First-principles data

## rhombohedral Au₂Nb₃Ti₃ [R32, No. 155]
r2SCAN meta-GGA results
volume: 17.1 Å³ per atom

## tetragonal InRuLa₅ [P4/mmm, No. 123]
r2SCAN meta-GGA results
width of hyperbolic range: 0.00 eV
mean interband ε2 from 800 to 2500 nm: 45

## trigonal Ga₂CuKCl₈ [P3̄, No. 147]
r2SCAN+rVV10 results
hole mass (in the ab plane): 34 m_e
hole mass (along c): 22 m_e

## orthorhombic SnPb₂S₃ [Imm2, No. 44]
r2SCAN+rVV10 results
distance to the next valence band: 1.32 eV

## hexagonal AlLaGe [P6̄m2, No. 187]
r2SCAN meta-GGA results
electrons per atom (filled shells, La 5d): 2.3
band centre from the Fermi level (filled shells, La 5d): -2.20 eV
electrons per atom (filled shells, La 4f): 0.1
band centre from the Fermi level (filled shells, La 4f): -1.96 eV
electrons per atom (filled shells, Al 3p): 2.0
band centre from the Fermi level (filled shells, Al 3p): -3.56 eV

## triclinic C₆H₁₆CoN₁₀O₈ [P1̄, No. 2]
r2SCAN+rVV10 results
mean Bader basin volume (Co): 9.3 Å³
mean Bader basin volume (C): 5.7 Å³
mean Bader basin volume (O): 15.7 Å³
mean Bader basin volume (N): 12.6 Å³
mean Bader basin volume (H): 2.8 Å³

## cubic Ni₄FeHf [F4̄3m, No. 216]
r2SCAN meta-GGA results
log moment slope with log volume: 0.60
hydrostatic bulk modulus: 198 GPa

## orthorhombic AgRb₂Br₃ [Pnma, No. 62]
r2SCAN+rVV10 results
field gradient Vzz (Ag): -0.60 ×10²¹ V/m²
field gradient's asymmetry (Ag): 0.95

## Na2AsH [I4mm]
HSE06 hybrid DFT results
calculated band gap: 1.72 eV

## cubic CdCoTb₄ [F4̄3m, No. 216]
r2SCAN meta-GGA results
remark: metallic, and in good metals electrons carry most of the heat
electronic thermal conductivity by Wiedemann Franz at 300 K: 4.6 W/(m K)
bulk over shear modulus: 2.24
longitudinal sound speed: 3.27 km/s
transverse sound speed: 1.73 km/s
mean sound speed: 1.94 km/s
Debye temperature: 197 K
minimum lattice thermal conductivity: 0.44 W/(m K)

## tetragonal Cu₉SrGe₄ [I4/mcm, No. 140]
r2SCAN meta-GGA results
mean Bader charge (Sr): 1.41 e
mean Bader charge (Cu): -0.05 e
mean Bader charge (Ge): -0.23 e

## monoclinic Sn₂In₅Mg₄ [P2/m, No. 10]
r2SCAN meta-GGA results
volume: 24.1 Å³ per atom

## orthorhombic Zn₃CuCa [Cmcm, No. 63]
r2SCAN meta-GGA results
shear modulus: 17.7 GPa
Young's modulus: 48.8 GPa
Poisson ratio: 0.38
density: 5.56 g/cm³
hydrostatic bulk modulus: 63.7 GPa
universal anisotropy index: 2.0

## monoclinic IrAsP [P2₁, No. 4]
r2SCAN meta-GGA results
electron density of states mass: 1.0 m_e
effective density of conduction states at 300 K: 2.6e+19 per cm³
distance to the next conduction band: 0.92 eV
hole mass: 0.37 m_e
hole density of states mass: 1.2 m_e
effective density of valence states at 300 K: 3.3e+19 per cm³

## rhombohedral BiO₂ [R3m, No. 160]
r2SCAN meta-GGA results
magnetisation: 0.14 T
spin polarisation at Fermi level: -92 %

## monoclinic C₅H₄MnN₂O₅ [P2₁, No. 4]
r2SCAN+rVV10 results
hole mass (at 6° from a): 27 m_e